## wurtzite GaN (P63mc), Si on N's site, charge 0, spin 1/2, about C1 symmetry, nucleus: Ga with 4 N at 1.93 to 1.95 Å, 4.99 Å from the atom with the most spin
PBEsol on HSE06 geometries results
remark: the isotropic part lacks core polarization
Fermi contact term for ⁶⁹Ga: 31.0 MHz
dipolar hyperfine coupling T(⁶⁹Ga) (A∥ = A_iso + 2T): 3.92 MHz

## monoclinic Ga2O3, substitutional Mn on the Ga site (MnGa), charge 0, spin 2, on the Ga site with 6 O at a mean 2.00 Å, about C1 symmetry, nucleus: Ga with 4 O at 1.83 to 1.87 Å, 3.31 Å from the atom with the most spin
PBEsol on HSE06 geometries results
remark: the isotropic part lacks core polarization
Fermi contact term for ⁶⁹Ga: 12.9 MHz
dipolar hyperfine coupling T(⁶⁹Ga) (A∥ = A_iso + 2T): 0.78 MHz